Q: What does DFT-r2SCAN give for Fe3Rh (P4/mmm)?
A: The avg. Im ε$_{inter}$ for λ from 800 to 2500 nm is 35.

Q: What does DFT-r2SCAN give for Hf3Fe2In (P4/mmm)?
A: The avg. Im ε$_{inter}$ for λ from 800 to 2500 nm is 25.

Q: What does DFT-r2SCAN give for Pd$_{5}$Pt$_{6}$Al (Immm, No. 71)?
A: The avg. Im ε$_{inter}$ for λ from 800 to 2500 nm is 62.

Task: estimate the DFT-r2SCAN result for Ti2GaB2 (Cmmm).
Answer: avg. Im ε$_{inter}$ for λ from 800 to 2500 nm 30

Task: estimate the DFT-r2SCAN result for Ta$_{4}$Nb$_{3}$Pt (P4/mmm, No. 123).
Answer: avg. Im ε$_{inter}$ for λ from 800 to 2500 nm 46

Q: What does DFT-r2SCAN give for Pd3Au2Zn2 (C2/m)?
A: The avg. Im ε$_{inter}$ for λ from 800 to 2500 nm is 21.

Q: What does DFT-r2SCAN give for ZrAuZn (P$\bar{6}$2m, No. 189)?
A: The avg. Im ε$_{inter}$ for λ from 800 to 2500 nm is 30.

Q: What does DFT-r2SCAN give for Zr3In3Al2 (P-62m)?
A: The avg. Im ε$_{inter}$ for λ from 800 to 2500 nm is 30.

Q: What does DFT-r2SCAN give for NiPtZn3Sn2 (P63/mmc)?
A: The avg. Im ε$_{inter}$ for λ from 800 to 2500 nm is 22.

Task: estimate the DFT-r2SCAN result for NiCu3Au2 (Cmmm).
Answer: avg. Im ε$_{inter}$ for λ from 800 to 2500 nm 38

Q: What does DFT-r2SCAN give for La$_{2}$Pd$_{2}$Ge (C2/c, No. 15)?
A: The avg. Im ε$_{inter}$ for λ from 800 to 2500 nm is 36.

Task: estimate the DFT-r2SCAN result for Pd$_{8}$AuSb$_{2}$ (C2/m, No. 12).
Answer: avg. Im ε$_{inter}$ for λ from 800 to 2500 nm 41

Q: What does DFT-r2SCAN give for Sc$_{2}$ZrGa$_{4}$ (I4/mmm, No. 139)?
A: The avg. Im ε$_{inter}$ for λ from 800 to 2500 nm is 15.

Task: estimate the DFT-r2SCAN result for SmIrIn2 (Cmcm).
Answer: avg. Im ε$_{inter}$ for λ from 800 to 2500 nm 25

Q: What does DFT-r2SCAN give for rhombohedral DyNi3Al9 (R32)?
A: The avg. Im ε$_{inter}$ for λ from 800 to 2500 nm is 18.

Task: estimate the DFT-r2SCAN result for Nb$_{4}$GeC$_{2}$P (P$\bar{6}$m2, No. 187).
Answer: avg. Im ε$_{inter}$ for λ from 800 to 2500 nm 36